Q: What does r2SCAN give for BaTiAs2 [P4/nmm, tetragonal]?
A: The V/N is 27.9 Å3/atom.